DFT results

Calculations on boron-doped GaN, hexagonal BN-like polymorph with planarity enforced, 8.33% cation-site doping (pinned to the wurtzite polymorph's (0001) surface mesh, biaxial in-plane strain of +3%, cation disorder from a single Ga<sub>44</sub>B<sub>4</sub>N<sub>48</sub> SQS) with r²SCAN+rVV10 yield an average volume per cation of 22.01 Å3, a ratio of the c to the a lattice parameter of 1.524 and a (σ<sub>xx</sub> + σ<sub>yy</sub>)/2 with z along the plane normal, tensile positive of 1.3 GPa. Calculations on the P6₃mc phase of ZnO with 1.39% of its oxygen atoms replaced by fluorine (5.9×10²⁰ cm⁻³) (periodic doping, neutral charge state, lattice vectors held at pristine r2SCAN values, 3m symmetry at the dopant) with DFT-r2SCAN (remark: not checked against measurements) yield an average F nearest-neighbor distance of 2.168 angstrom, a shortest F nearest-neighbor distance of 2.160 angstrom, a longest F nearest-neighbor bond length of 2.191 angstrom, a F off-centering distance of 0.00 angstrom and an average distance from the original host atom to its nearest neighbors before substitution of 1.973 angstrom.